Simulation summary

cubic perovskite SrRbCl3 | rev-vdW-DF2 | cell volume per atom 35.5 Å³/atom